Task: estimate the transition-state theory on optB88-vdW//r2SCAN+rVV10 (no better than guessing on published processes) result for the initial uptake of (cyclopentadienyl)tris(dimethylamido)hafnium after the inhibitor hexanethiol (100 Pa; a layer with a one-molecule gap in each cell wherever it stays) on clean Cu(111) vs. amorphous SiO$_2$ with 4.1 OH/nm² (gas-phase precursor at a pressure of 10 Pa) (remark: r2SCAN+rVV10 missed its lab check on sticking probabilities; first steps on ideal surfaces, not a film's selectivity; one patch of a glass that a learned potential made; the slab has a lower form; this approach missed its lab check on selectivity; uptake on Cu(111) is rough).
Answer: log10 of the ratio of the uptake rate on Cu(111) to that on SiO$_2$ at 150 °C -38.1 and log10 of the ratio of the uptake rate on Cu(111) to that on SiO$_2$ at 250 °C -32.1